r2SCAN predicts that cubic Mg6Co16Si7 (space group Fm-3m) has a theoretical band gap of 0.00 eV.